DFT results

| Compound | Space group | System | Theory | Average volume per atom [A^3/atom] |
|---|---|---|---|---|
| tetragonal AgBiW2O8 | I-4 | - | r2SCAN | 13 |
| Rb5AgO2Te | P4/mmm | - | GAM | 36 |
| trigonal LaAlGa2 | P-3m1 | - | HSE06 | 23 |
| monoclinic Ti2CuAl3 | P2/m | - | r2SCAN | 15 |
| orthorhombic H2HgNCl | Pmma | uniaxial [010] strain of -1% | HSE06+D3 | 15 |
| orthorhombic Ru2CuPtO8 | Immm | (100) plane strained biaxially by -1.5% | HSE06 | 10 |
| TaWGeSi3 | P4mm | - | BEEF-vdW | 15 |
| rhombohedral ZnCrF6 | R-3 | - | r2SCAN | 12 |